DFT results

low-density amorphous InGaZnO$_4$ (5.24 g/cm³), Ga atom (bonded to 4 O; 3.77 Å from the defect) at an O vacancy holding one H (charge -1; as H on metal; the missing O was bonded to 1 In, 1 Ga and 1 Zn; nearest metals Ga at 1.8 Å, Zn at 2.1 Å, In at 2.3 Å, Zn at 2.9 Å and Zn at 3.2 Å) | r2SCAN (remark: such values missed their lab check; a learned potential made the glass; it may ionize in a larger cell; metals trap two of the electrons, and in HSE06 such forms are almost never as stable as charge +1) | ⁷¹Ga C_Q: 15.2 MHz | quadrupolar asymmetry parameter η$_Q$: 0.37